First-principles data

When Al0.625Ga0.375N/Al0.75Ga0.25N on Al0.625Ga0.375N(0001) is calculated with HSE06 + spin-orbit coupling (remark: this method failed a lab check: barrier for holes), the hole barrier from the first layer into the second is 0.0634 eV.